Calculated properties

HfTiGe2Si2 (space group F222), -2% uniaxial strain along [100]
functional: PBEsol
DOS within ~0.2 eV of E$_F$: 0.351 states/eV per atom
longitudinal stress in uniaxial tension (+) or compression (−): -5.273 GPa

ordered In$_{0.75}$Ga$_{0.25}$Te$_{0.75}$Se$_{0.25}$ (space group No. 71), uniaxial ε_[100] = +2.4%, ε$_⊥$ = 0
functional: r2SCAN
DOS within ~0.2 eV of E$_F$: 0.405 states/eV per atom
longitudinal stress in uniaxial tension (+) or compression (−): 1.843 GPa